formula; case; method; remark; ΔE‡ from the separately adsorbed reactants [eV]
surface reaction of acac ligands with adsorbed CH3OH to adsorbed Hacac and CH3O on Ir(100); Hacac: acetylacetone (enol), acac: acetylacetonate; optB88-vdW//rev-vdW-DF2; "the same calculation in rev-vdW-DF2 missed its lab check; close to its periodic image, so may depend on the cell's size"; 0.47
the reaction Rh(CH2CHCHCH2)(Cp)* + O* → Rh(Cp)* + CH2CHCH(CH2)O* on Rh(100); -; optB88-vdW//rev-vdW-DF2; "the same calculation in rev-vdW-DF2 missed its lab check; an adsorbate's ring lies on the surface, and has nearly left its metal; the saddle is only one stage's, and another may be higher; a lower path, on which other bonds change too, may exist; DFT didn't follow the whole path"; 2.39